Calculated properties

compound; space group; case; method; remark; result; experiment
neutral Cd atom interacting with a neutral Hg atom in vacuum; -; energetically most favorable electronic state identified; scalar-relativistic r²SCAN; -; "highest occupied molecular orbital energy at a separation of 0.4 Å -5.75 eV; highest occupied molecular orbital energy at a separation of 0.45 Å -5.95 eV; highest occupied molecular orbital energy at a separation of 0.5 Å -5.67 eV; highest occupied molecular orbital energy at a separation of 0.6 Å -1.70 eV; highest occupied molecular orbital energy at a separation of 0.7 Å -3.42 eV; highest occupied molecular orbital energy at a separation of 0.8 Å -4.55 eV"; -
InGaZnO4; No. 10; N(O)–F(O), ordered cations, ground-state configuration in each charge state; DD-r²SCAN; "the supercell may bias an open shell's anisotropy; not checked against measurements"; "lowest principal value of the defect elastic dipole, q = +1, Fermi energy at the valence-band maximum (expansion positive) 4.1 eV; P2 (principal elastic dipole components ordered P1 ≤ P2 ≤ P3, positive = expansive), q = +1, EF = E_VBM 4.8 eV; P_max(q = +1, EF = E_VBM), largest eigenvalue of the elastic dipole tensor (positive = expansion) 10.6 eV"; -
carbon-doped oxide (SiCOH) with one CH3 for every three Si (amorphous Si30C10O55H30 model); -; one Xe atom, at one supercell's bottleneck, with a closest Xe–H contact of 2.77 Å and its centre 0.87 Å from the nearest atom of the empty host; rev-vdW-DF2 on r²SCAN+rVV10 geometries; "not checked against measurements; the glass is a bond-switching model"; "overall permeation barrier along the optimal minimum-energy path (MEP) through the glass, referenced to the isolated gas species 0.89 eV; Ea for diffusion (highest transition state on the easiest route through the glass vs. the most stable site) 1.30 eV"; -
clean Ru(0001); -; "reaction HfCp2Me2 → C12H15Hf* + H* (by C-H scission; HfCp2Me2 = bis(cyclopentadienyl)dimethylhafnium), lateral cell area 1.01 nm², under 10 Pa of gas"; transition-state theory on r²SCAN+rVV10; "this method missed its lab check on sticking probabilities; a lower path may exist; assumes that the H is carried off; with estimated vibrations"; "log10(r_net / s⁻¹) per site at 150 °C, competing reactions neglected 4.1; log10(r_net / s⁻¹) per site at 250 °C, competing reactions neglected 4.1; log10(r_net / s⁻¹) per site at 350 °C, competing reactions neglected 4.1; log10(r_net / s⁻¹) per site at 450 °C, competing reactions neglected 4.0"; -
Al2Ti; No. 65; Vac(Al) defect, mmm site (multiplicity 2), lowest such form found, a shorter than b; r2SCAN meta-GGA; -; defect relaxation volume (96-site supercell) -3.3 Å3; -
Cu; No. 225; F-S complex formed by replacing two Cu atoms with one F and one S, 108-site supercell, pair separation 3.02 Å, lattice-site separation 3.57 Å, 4 common host neighbors; PBEsol on rescaled r²SCAN geometries; the same calculation in r2SCAN missed its lab check on indium's pairs in Cu and Ag; binding energy of the complex (positive if association is favoured) 0.244 eV; -
splitting of the germanium–hydrogen bond of GeH(SiH3)(OH)–H (a cluster mimicking SiGe) by solvent water; -; direct mechanism in pure water, no adduct, 3 extra explicit H2O; PBE0-D3(BJ)/SMD//B3LYP-D4; "this method missed its lab check; ωB97M-V's barriers for Ge and SiGe are far above those from measured etch rates"; "effective activation Gibbs energy at 25 °C (maximum rise above the lowest preceding minimum, reactants included) 148.3 kJ/mol; log10 of the pseudo-first-order Eyring rate constant per bond in s⁻¹ at 25 °C in pure water -13.2"; -
CoSi; No. 198; (210) facet, outer planes as cut: CoSi/CoSi/CoSi/Si at depths of 0.0/1.4/1.6/1.7 Å; RPBE//rev-vdW-DF2; not checked against measurements; workfunction 4.28 eV; CoSi (P213): work function 4.87 eV (polycrystal)
InAs; -; Te(As) defect, q = +1, n_def = 1 × 10²⁰ cm⁻³, no scattering by free carriers; PBEsol (partly with r²SCAN force constants) + T-matrix and Boltzmann transport; "the same calculation in r2SCAN missed its lab check on dopants that give free carriers; the host's gap nearly or wholly closes in this functional"; "average inverse relaxation time for phonon-defect scattering at 0.5 THz (mass term only) 0.017 ns⁻¹; average inverse relaxation time for phonon-defect scattering at 1 THz (mass term only) 0.68 ns⁻¹; average inverse relaxation time for phonon-defect scattering at 1.5 THz (mass term only) 5.8 ns⁻¹; average inverse relaxation time for phonon-defect scattering at 2 THz (mass term only) 2.9 ns⁻¹"; -
SiHCl3 adsorbed on a free sheet of graphene; -; coverage 0.77 per nm², intact; r²SCAN+rVV10; -; "shortest nonbonded distance from Cl of the adsorbed species to C of the substrate surface 3.49 Å; maximum adsorption-induced Si–H bond length change 0.000 Å; maximum adsorption-induced Si–Cl bond length change 0.000 Å"; -
fully H-covered Si(111) surface (one terminal H per first-layer Si); -; band of the Si-H stretch of SiH bonded to three Si (5 modes per cell) at the reacting site before the step Si-H* + Hf(NEtMe)4 → Si-Hf(NEtMe)3* + HNEtMe, cell area 1.2 nm²; rev-vdW-DF2; -; intensity-weighted average harmonic wavenumber 2074 cm⁻¹; -
vacuum-separated ZrO2 (100) slab containing 6 cation layers and constructed from the monoclinic structure (space group P21/c); -; per face and per 28 Å² cell: 1 O exchanged, each for 2 F; one-shot HSE06 on r²SCAN+rVV10 orbitals and geometries; not checked against measurements; "surface formation energy (mean of both faces, relative to the crystal and free HF and H2O at 0 K) 0.30 J/m²; energy with respect to the bulk monoclinic (P21/c) phase and isolated HF and H2O molecules at 0 K 87.5 meV per cation; ΔE_rxn per O exchanged for 2 F (clean-slab reference, HF consumed, H2O formed, negative if favored) -2.286 eV; ionisation energy change ΔIE from the bare film (bulk band-edge reference, two-face average) 1.18 eV"; -
amorphous oxide with a metal composition of In:Ga:Zn = 2:1:1; -; "O atom (bonded to 2 In and 1 Ga; 2.94 Å from the defect) at an O vacancy holding two H (charge 0; as two H on metals; the missing O was bonded to 4 In; nearest metals In at 1.9 Å, In at 2.4 Å, In at 2.6 Å, In at 3.5 Å and In at 3.6 Å)"; r2SCAN meta-GGA; "not checked against measurements; a learned potential made the glass; includes a lasting rearrangement of the glass; with the core hole its sign may differ"; "initial-state O 1s binding energy relative to the average for oxygen in the defect-free film 0.02 eV; initial-state O 1s core-level shift (CLS) from the same atom's binding energy in the pristine structure 0.03 eV"; -
(31-40)-oriented 180° domain wall in AlN with the wurtzite structure; -; IDB* structure, kink-kink separation 3.5 cells, kink-mediated wall motion using the existing kinks, ε_biax = -1% (⊥ polar axis); LDA on r²SCAN+rVV10 geometries; not checked against measurements; "domain wall formation energy (DWE) 312 mJ/m²; ΔE‡ for a one-step displacement of the whole domain wall, per wall area 158.6 mJ/m²"; -
one Bi atom on a free-standing pristine TiS2 monolayer with the octahedral 1T structure; -; -; RPBE on r²SCAN+rVV10 geometries; "not checked against measurements; assumes that the spin changes freely"; through-sheet diffusion barrier from where the atom lands 3.39 eV; -
Si atom dissolved interstitially in amorphous WN; -; seeded in the largest open-volume sites and relaxed, site-averaged; r2SCAN meta-GGA; a learned potential made the glass; "electrons lost by Si at its resting site (Bader analysis) 1.92 e; atomic volume of Si at its relaxed site from Bader analysis 7.8 Å3; magnetic moment on Si at its relaxed site 0.0 μ_B; distance from Si to its nearest neighbor at rest 1.76 Å"; -